Formula	Symmetry	System	Method	Result
BaPdAg2In4	R-3m	(10-10) surface, 5.4 Å film	r2SCAN	mean distance to the nearest neighbour 2.857 Å; distance between the film's outermost nuclei 5.375 Å; shortest distance between two atoms 2.650 Å
GaAl4N5(110) slab	I4/m, no. 87	9.1 Å thick	LDA	ionization energy 5.1 eV
Fe3Co4Ge	P4/mmm, no. 123	-	r2SCAN	density of states within about 0.4 eV of the Fermi level 0.329 states/eV per atom; spin polarisation near the Fermi level -8.34 %; largest spin moment on one atom 3.157 μB
CaWO4	I41/a	Pb substituting for Ca, 12.5% Pb	HSE06	calculated widest gap near the Fermi level 5.135 eV; calculated gap between filled and empty levels 5.135 eV
Ta5Ru(100) slab	C2/m, no. 12	9.7 Å thick	LDA	work function 4.3 eV
MnFeAl2	I-4m2, no. 119	-	r2SCAN	density of states within about 0.4 eV of the Fermi level 0.494 states/eV per atom; spin polarisation near the Fermi level -56.66 %; largest spin moment on one atom 3.183 μB
Sr2Ag2Ge	C2/c, no. 15	-	r2SCAN	density of states within about 0.2 eV of the Fermi level 0.190 states/eV per atom
Sc2TiZn6(10-10) slab	P6/mmm, no. 191	19.2 Å thick	optB88-vdW	net moment 0.1 μB/atom